Calculated properties

r²SCAN run on InGaZnO4 (amorphous), Zn atom (bonded to 4 O; 2.52 Å from the defect) at an O vacancy (charge +2; the missing O was bonded to 2 In, 1 Ga and 1 Zn; nearest metals In at 2.3 Å, In at 2.3 Å, Zn at 2.5 Å, Ga at 2.9 Å and Ga at 3.2 Å) (remark: not checked against measurements; a learned potential made the glass; without the cell's charged background, about 0.2 eV higher per unit of positive charge; with the core hole its sign may differ) finished: initial-state Zn 1s core-level binding energy shift relative to the Zn average in the defect-free film = -0.06 eV, initial-state zinc 1s core-electron binding energy minus that of the same atom without the defect = 0.29 eV